Formula & Space group & Theory & Result \\
\hline
Zn6S2Te3Se & P1 & MACE-MPA-0+D3(BJ) (machine-learned potential) & cell volume per atom 24.1 Å^3/atom \\
orthorhombic uranium cobalt platinum germanide U2CoPtGe & Pmc2_1 & PBEsol & net magnetic moment μ 0.19 μ_B/atom \\